Computed values

1. surface-hydroxylated m-HfO2(-111) (2.3 OH_t and 2.3 OH_br per nm²), surface O atom (bonded to 2 Hf; 0.7 Å below the adsorbate-free surface's top heavy atom) beside the adsorbed product of the step O-H* + O-MoO2Cl* → (O)2MoO2* + HCl (earlier: MoO2Cl2 binds at O-H and loses Cl as HCl), coverage 0.76 per nm²: HSE06 ΔSCF on r2SCAN+rVV10 geometries (remark: its lab check passed, but had no case like this; the product may have lower forms) core-level O 1s binding energy (from the vacuum level of the adsorbate-free surface, calibrated to one measured line) 534.17 eV, core-level O 1s binding-energy shift (relative to the substrate's own line) -1.02 eV
2. (101) face of alpha-cristobalite SiO2 carrying 4.9 hydroxyls per square nanometre as single silanols, surface O atom (bonded to Si, and to B of the adsorbate; 0.3 Å below the adsorbate-free surface's top heavy atom) beside the adsorbed product of the step O-H* + BBr3 → O-BBr2* + HBr, coverage 0.61 per nm²: HSE06 ΔSCF on r2SCAN+rVV10 geometries (remark: its lab check passed, but had no case like this; the product may have lower forms) core-level O 1s binding energy (from the vacuum level of the adsorbate-free surface, calibrated to one measured line) 538.61 eV, core-level O 1s binding-energy shift (relative to the substrate's own line) 0.66 eV
3. hydroxylated α-Al2O3(0001), with 15.3 bridging OH per nm², surface O atom (bonded to H and 2 Al, and to Al of the adsorbate; 0.1 Å above the adsorbate-free surface's top heavy atom) beside the adsorbed product of the step O-H* + O-AlMe2* → (O)2AlMe* + CH4 (earlier: AlMe3 monomer binds at O-H and loses Me as CH4), coverage 0.73 per nm²: HSE06 ΔSCF on r2SCAN+rVV10 geometries (remark: its lab check passed, but had no case like this; the product may have lower forms) core-level O 1s binding energy (from the vacuum level of the adsorbate-free surface, calibrated to one measured line) 537.15 eV, core-level O 1s binding-energy shift (relative to the substrate's own line) 2.99 eV
4. fluorinated wurtzite ZnO(10-10) (F coverage 11.9 nm⁻²), surface O atom (bonded to 3 Zn; 2.7 Å below the adsorbate-free surface's top heavy atom) beside intact adsorbed pyridine, coverage 0.75 per nm²: r2SCAN ΔSCF on r2SCAN+rVV10 geometries (remark: its lab check passed, but had no case like this; the surface is metastable, as it has a lower form; a bond of the surface opens) core-level O 1s binding energy (from the vacuum level of the adsorbate-free surface, calibrated to one measured line) 536.55 eV, core-level O 1s binding-energy shift (relative to the substrate's own line) -0.63 eV, initial-state part of the O 1s shift (relative to the substrate's own line) -0.87 eV, final-state (screening) part of the O 1s shift (relative to the substrate's own line) 0.24 eV